crystal; space group; theory; energy of formation [eV per atom]
TlSe-type In0.5Ga0.5Se; I4/mcm, #140; LDA; -0.47